DFT results

amorphous In-Ga-Zn oxide (In:Ga:Zn = 4:1:1), O atom (bonded to 4 In; 2.84 Å from the defect) at interstitial H (charge -1; as H on metal; nearest metals In at 1.9 Å, In at 2.1 Å, In at 2.9 Å, In at 3.0 Å and Zn at 3.4 Å) | DFT-r2SCAN (remark: not checked against measurements; a learned potential made the glass; usually not the lowest form at this charge; without the cell's charged background, about 0.2 eV higher per unit of positive charge; with the core hole its sign may differ) | O 1s BE shift (initial state only) vs. mean O BE of the defect-free film: -0.03 eV | initial-state O 1s core-level binding energy shift relative to the same atom in the defect-free structure: -0.11 eV
the gas-phase reaction HfCpCl3 + B(OH)(OSiH3)2 → Hf(OB(OSiH3)2)CpCl2 + HCl, second reactant: a molecular model of boron's hydroxyl; surface modeled: silica | ωB97X-D3(BJ) | entropy of reaction at 298 K and 1 bar: -33.6 J/(mol K) | ΣZPE(products) − ΣZPE(reactants): -12.8 kJ mol⁻¹
one Au atom on a free-standing trigonal-prismatic (1H) WS₂ monolayer with two adjacent S top-bottom pairs missing | HSE06+rVV10 on r2SCAN+rVV10 geometries (remark: not checked against measurements) | activation energy for penetration of the sheet from the site where it lands: 3.01 eV
bare TiN(100), tricarbonyl(2,3-dimethylbutadiene)ruthenium adsorbed on a full inhibitor layer of butanethiol (bound by BuSH → C4H9S* + ½ H2; 5.6 per nm²), 1.78 nm² cell, gas at 10 Pa | transition-state theory on rev-vdW-DF2//r2SCAN+rVV10 (remark: not checked against measurements; its electronic state is in doubt; the reference layer relaxed to a lower form; with estimated vibrations) | common logarithm of the fraction of sites occupied by the intact molecule at equilibrium at 250 °C, disregarding reactions: -11.6